Computed values

TlCuHfS3 in Cmcm, temperature: 900, bands: hse06, carriers: electrons, doping: 19 | strained cells' levels (r²SCAN, without spin-orbit coupling) | electron deformation potential: 1.5 eV
Cd₂Ge₂As₃P in C2 | strained cells' levels (r²SCAN, without spin-orbit coupling) | electron deformation potential: 7.4 eV
Zn₂SbAs in P2₁2₁2₁, temperature: 600, bands: hse06, carriers: electrons, doping: 19 | strained cells' levels (r²SCAN, without spin-orbit coupling) | electron deformation potential: 2.2 eV
platinum(II) iodide (PtI₂) in R3̄ | strained cells' levels (r²SCAN, without spin-orbit coupling) | electron deformation potential: 0.5 eV
LaCuZnP2 in P3m1, temperature: 900, bands: hse06, carriers: electrons, doping: 19 | strained cells' levels (r²SCAN, without spin-orbit coupling) | electron deformation potential: 2.2 eV
Li₃PbSb₃Te₇ in R3, temperature: 600, bands: hse06, carriers: electrons, doping: 19 | strained cells' levels (r²SCAN, without spin-orbit coupling) | electron deformation potential: 1.3 eV
TlSe-type thallium indium disulfide, temperature: 300, bands: hse06, carriers: electrons, doping: 19 | strained cells' levels (r²SCAN, without spin-orbit coupling) | electron deformation potential: 4.3 eV
AgGaTeS in Cc, temperature: 900, bands: hse06, carriers: electrons, doping: 19 | strained cells' levels (r²SCAN, without spin-orbit coupling) | electron deformation potential: 6.1 eV